{"formula": "Ca2CrO6V", "sg": "No. 14", "xc": "r²SCAN+U", "abs(C_Q) for Cr [MHz]": 1.05, "highest NQR transition frequency for Cr [MHz]": 0.532, "principal EFG component V_zz at the V site [×10²¹ V/m²]": -0.71, "asymmetry parameter η of the V EFG tensor": 0.31, "abs(C_Q) for V [MHz]": 0.889, "highest NQR transition frequency for V [MHz]": 0.189}
{"formula": "LiPbMgCl5", "sg": "C2/c", "xc": "r²SCAN+rVV10", "V/N [A^3/atom]": 23.4}
{"formula": "AgLiN2O6", "sg": "No. 15", "xc": "DFT (r2SCAN)", "density of states effective mass for electrons [m₀]": 2.4, "N_c at room temperature [cm⁻³]": 9.3e+19, "gap to the next-higher conduction band [eV]": 0.70, "hole effective mass [m₀]": 8.2, "DOS effective mass m*_DOS (holes) [m₀]": 9.2, "VB effective density of states at room temperature [cm⁻³]": 7e+20}
{"formula": "C2Ga2MnNb3", "sg": "No. 156", "xc": "DFT (r2SCAN)", "avg. Bader vol. (Nb) [Å^3]": 13.6, "avg. Bader vol. (Mn) [Å^3]": 10.6, "avg. Bader vol. (Ga) [Å^3]": 18.8, "avg. Bader vol. (C) [Å^3]": 11.0}
{"formula": "Ba2AlTaS6", "sg": "R-3m", "xc": "r²SCAN shifted to the HSE06 gap", "refractive index for 589 nm light polarised normal to the c axis": 3.65, "refractive index for 589 nm light polarised parallel to the c-axis": 4.16}
{"formula": "B3H11LiN", "sg": "No. 9", "xc": "r²SCAN+rVV10", "density of states effective mass for electrons [m₀]": 1.8, "N_c at room temperature [cm⁻³]": 5.8e+19, "gap to the next-higher conduction band [eV]": 0.40, "hole effective mass [m₀]": 6.3, "DOS effective mass m*_DOS (holes) [m₀]": 13, "VB effective density of states at room temperature [cm⁻³]": 1.2e+21}
{"formula": "Ir2Ga9", "sg": "Pc", "xc": "DFT (r2SCAN)", "interband ε_2 at 0.5 eV": 43, "interband ε_2 at 0.75 eV": 35, "interband ε_2 at 1 eV": 30, "interband ε_2 at 1.25 eV": 29, "interband ε_2 at 1.5 eV": 30, "interband ε_2 at 2 eV": 29}
{"formula": "Cu3Ho3Sb4", "sg": "No. 220", "xc": "DFT (r2SCAN)", "m_e* [m₀]": 0.27}